Simulation summary

* Be2HgZnS4 (Cm): HSE06 theoretical widest gap near the Fermi level 2.801 eV, theoretical gap between filled and empty levels 2.801 eV